Calculated properties

formula	symmetry	system	method	remark	result
gas-phase dissociation NsBu2⁻ → CH3CHNCH(CH3)CH2CH3 + C2H5⁻	-	parent molecule: di-sec-butylaminyl radical	ωB97M-V//ωB97X-D3(BJ)	not checked against measurements	fragmentation energy at 0 K 1.83 eV
surface step AlH3(N(CH3)3)* → AlH3* + N(CH3)3* on the Al/Ni-terminated NiAl(110) surface	-	-	harmonic transition-state theory on RPBE//rev-vdW-DF2	only an estimate, as no saddle converged	log10 kf(200 °C) in s⁻¹ 8.3; log10 kf(300 °C) in s⁻¹ 9.4; log10 kf(400 °C) in s⁻¹ 10.2; log10 of the reverse reaction rate per site in s⁻¹ at unit coverages and 300 °C 12.8; log10 of the reactive sticking coefficient at 300 °C 0.0
capture of a free electron by vapor-phase CuCl(PF3) with dissociation to CuCl⁻ + PF3	-	-	PBE0-D3(BJ)//ωB97X-D3(BJ)	not checked against measurements	thermodynamic threshold energy at 0 K 0.22 eV
aqueous conversion of [Cd(C3H3N2)(H2O)5]⁺ (octahedral, singlet, ligand bound by 1 ring N) to [Cd(C3H4N2)(OH)(H2O)3]⁺ (square pyramidal, singlet, ligand bound by 1 ring N, protonated at ring N)	-	balanced by liquid water; ligand, in any protonation state: pyrazole	r²SCAN-D4/SMD//B3LYP-D4 with no outer waters	not checked against measurements	standard-state Gibbs free energy change (25 °C) 5.2 kJ mol⁻¹
an NbOI2-type monolayer of NbOBr2	-	at +4% biaxial strain, relaxed from a polar start	DFT (PBEsol)	not checked against measurements	lattice constant along the metal-oxygen chain axis 4.018 Å; lattice constant along the halogen-bridged axis 7.244 Å; thickness measured from the bottom atomic plane to the top atomic plane 4.08 Å; metal dimerization (long minus short metal-metal distance across the halogen bridges) 1.044 Å; 2D polarization (in-plane) 215 pC/m; Z_eff per metal atom over its polar displacement 8.7 e
CoCp(CO)2 adsorbed on Al/Co-terminated CoAl(110)	-	-	r²SCAN+rVV10//rev-vdW-DF2	the same calculation in rev-vdW-DF2 missed its lab check on binding energies; the program warned about an electronic state; the slab's lower magnetic state isn't used	harmonic ΔG_ads at 200 °C, 10 Pa -1.79 eV; harmonic ΔG_ads at 300 °C, 10 Pa -1.49 eV; harmonic ΔG_ads at 400 °C, 10 Pa -1.20 eV
gaseous SiH3(NsBu2)⁺	-	doublet, cation of: (di-sec-butylamino)silane (DSBAS)	ωB97X-D3(BJ)	-	center–ligand internuclear distance R(Si–H) 1.469 Å; R_Si–N 1.829 Å; smallest angle subtended at silicon by two bonded hydrogen atoms 113 °; largest angle subtended at Si by two H atoms 114 °; narrowest H–Si–N angle 105 °; widest H–Si–N angle 107 °
SnMe(NMe2)3 adsorbed on hydroxylated α-Al2O3(0001), with 15.3 bridging OH per nm²	-	coverage 0.73 × 10¹⁴ cm⁻², molecular state	r²SCAN+rVV10	-	net atoms-in-molecules (Bader) charge on the adsorbate 0.06 e; vacuum level shift upon adsorption -0.17 eV
unpassivated Cu(111) surface	-	reaction SiH2Cl* → SiH2* + Cl* (further dissociation; following SiH2Cl2 → SiH2Cl* + Cl*; the grafted Si is bonded to three Cu of the surface), 0.88 nm² surface cell	RPBE//r²SCAN+rVV10	not checked against measurements	Ea 0.53 eV; activation energy for the back reaction 0.15 eV
TaC	Fm-3m, no. 225	randomly placed C vacancies, defect-to-lattice-site ratio 2.9:100, corresponding to 6% of the carbon positions	DFT (PBEsol)	-	DOS at EF 0.31 states/(eV atom)
freestanding (110)-oriented monoclinic Hf0.5Zr0.5O2 (P21/c) thin film with a thickness of 8 cation layers	-	Hf/Zr/Hf/Zr plane sequence, 1 substitutional NH on O sites per side per 38 Å² cell	r²SCAN+rVV10	not checked against measurements; sensitive to the arrangement of H	mean bond distance of NH bridging 3 cations on the side with the lower vacuum level 2.22 Å; mean Bader charge on NH coordinated to 3 cations on the lower-vacuum-level side -1.20 e; mean bond distance from O to its 2 nearest-neighbor cations at the surface where the vacuum level is lower 1.99 Å; average Bader charge QB of oxygen with 2 neighbouring cations at the face where the vacuum level is lower -1.25 e; mean bond distance from O to its 3 nearest-neighbor cations at the surface where the vacuum level is lower 2.10 Å; average Bader charge QB of oxygen with 3 neighbouring cations at the face where the vacuum level is lower -1.32 e
CuAu-ordered GaAlAs2	-	Pt-on-Al substitution, chemically ordered alloy	DFT (r2SCAN)	this charge state isn't settled	Bader charge on Pt for defect charge state q = +1 -0.32 e; Bader charge on Pt for defect charge state q = 0 -0.35 e; Bader charge on Pt for defect charge state q = -1 -0.38 e
gas-phase reaction TeClI → TeCl + I	-	-	a collision-limit estimate on PBE0-D3(BJ)	not checked against measurements; spin-orbit coupling is treated only roughly	upper limit of log10 k∞ (k∞ in s⁻¹) at 200 °C -2.6; upper limit of log10 k∞ (k∞ in s⁻¹) at 300 °C 0.5; upper limit of log10 k∞ (k∞ in s⁻¹) at 400 °C 2.7
amorphous SiO2 with 4.1 OH per nm²	-	reaction WF6 → WF5* + F* at a full inhibitor layer of bis(dimethylamino)dimethylsilane (bound by SiMe2(NMe2)2 + H* → SiC4H12N* + C2H7N; 2.1 per nm²), less one molecule per cell,, 1.45 nm² cell	rev-vdW-DF2//r²SCAN+rVV10	not checked against measurements; a product has no bond to the surface, and might desorb; one patch of a glass that a learned potential made; the reference layer relaxed to a lower form; the slab has a lower form	reaction energy from the separated reactants to the adsorbed products -0.72 eV
clean (110) facet of W	-	bis(cyclopentadienyl)dimethylhafnium adsorbed on a full inhibitor layer of 3-hexyne (bound by hexyne → C6H9* + ½ H2; 3.4 per nm²), 1.48 nm² supercell	transition-state theory on optB88-vdW//r²SCAN+rVV10	not checked against measurements; with estimated vibrations	kB T² d ln k_des/dT for molecular desorption at 250 °C 0.64 eV; log10[k_des,mol (s⁻¹)] at 150 °C 10.1; log10[k_des,mol (s⁻¹)] at 250 °C 11.6; log10[k_des,mol (s⁻¹)] at 350 °C 12.6
gaseous FeI2⁺	-	cation of: iron diiodide	ωB97M-V//ωB97X-D3(BJ)	a ground state's spin is unsure	spin multiplicity of the ground state 6
rock salt Al0.75Sc0.25N with Ge on 12.5% of the cation sites and compensating vacancies on 4.17% of the cation sites	-	stress-free, one quasi-random Al28Sc12Ge6N48 cell	HSE06 on r²SCAN+rVV10 geometries	not checked against measurements	E_VBM − E_VBM(wurtzite), aligned at the anions 0.11 eV; conduction band edge position relative to the wurtzite conduction band edge, aligned at the anions -0.48 eV
interstitial H near the Si0.75Ge0.25/Si(001) heterointerface, Si0.75Ge0.25 coherent with the Si substrate	-	4.1 Å into the Si from interface 1, bonded to 2 Si at charge +1, bonded to 1 Si at charge -1	hybrid DFT (HSE06)	one site in one model; a metastable level; its depth differs with its charge; this method missed its lab check	thermodynamic charge transition level ε(+1/0) referenced to the Si0.75Ge0.25 valence band maximum 0.65 eV; (+1/0) charge transition level below the CBM of Si0.75Ge0.25 0.26 eV; Et − Ev (+1/0), Si 0.92 eV; E_CBM(Si) − ε(+1/0) 0.21 eV
bare (001) face of TiSi2 in the C54 structure (Strukturbericht notation)	-	inhibitor layer of butylphosphonic acid (bound by BuPO3H2 → PC4H10O3* + H*), 1.57 nm² supercell	optB88-vdW//r²SCAN+rVV10	r2SCAN+rVV10 missed its lab check on layers' densities and losses; sensitive to the site; the slab has a lower form	differential adsorption reaction energy per molecule, 3.8 → 4.5 molecules/nm² (negative = exothermic) -1.34 eV
[TaF6]⁻ in aqueous solution	-	octahedral coordination, spin singlet	B3LYP-D4/C-PCM with no outer waters	-	largest harmonic wavenumber 662 cm⁻¹
amorphous In-Ga oxide (In:Ga = 3:1)	-	H atom (of a hydroxyl; nearest O at 0.978 and 2.04 Å; its O has In at 2.17 Å (which has 5 O), In at 2.32 Å (6 O), In at 2.37 Å (6 O)) at interstitial H (charge -1; as a hydroxyl; nearest metals In at 2.6 Å, In at 2.7 Å, In at 2.8 Å, In at 2.9 Å and In at 3.1 Å)	LAK on r²SCAN geometries	such values missed their lab check, which had only other elements; a learned potential made the glass; it may ionize in a larger cell; metals trap two of the electrons, and in HSE06 such forms are almost never as stable as charge +1	²H QCC (C_Q) 0.261 MHz; quadrupolar asymmetry 0.06
HF-induced splitting of the Si–N bond in a water-solvated silicon nitride cluster (SiF3-NH2)	-	explicit solvation by 3 further H2O, 1 mol dm⁻³ etchant, by an associative mechanism	r²SCAN-D4/SMD//B3LYP-D4	this method missed its lab check	Gibbs energy of the fourth transition state relative to the separated reactants (Si-N breaks and 3 H transfers, 25 °C) -15.1 kJ/mol; Gibbs energy ΔG of the post-reactive complex relative to the reactants at infinite separation (25 °C) -98.4 kJ mol⁻¹
Ti	P6_3/mmc, no. 194	interstitial O diffusion, along the fastest axis, almost isotropic, O2 pressure of 1 bar, dilute-solution approximation, compound formation neglected	r²SCAN+rVV10 + harmonic transition-state theory on rescaled r²SCAN geometries and vibrations	the same calculation in r2SCAN missed its lab check on diffusivities; beyond the dilute limit, so only a formal value	common logarithm of the permeability coefficient in atoms per metre per second at 100 °C 70.2; common logarithm of the permeability coefficient in atoms per metre per second at 400 °C 46.9; common logarithm of the permeability coefficient in atoms per metre per second at 800 °C 36.2
a-InGaZnO4 (low density, 4.75 g/cc)	-	24 In atoms, melt-quench model no. 3, without defects	LAK on r²SCAN geometries	such values missed their lab check, which had only other elements; a learned potential made the glass	avg. ¹¹⁵In QCC magnitude (C_Q, all sites) 202 MHz; magnitude of the ¹¹⁵In quadrupole coupling constant C_Q averaged over the 3 atoms with 4 O nearest neighbors 291 MHz; magnitude of the ¹¹⁵In quadrupole coupling constant C_Q averaged over the 17 atoms with 5 O nearest neighbors 190 MHz; magnitude of the ¹¹⁵In quadrupole coupling constant C_Q averaged over the 4 atoms with 6 O nearest neighbors 189 MHz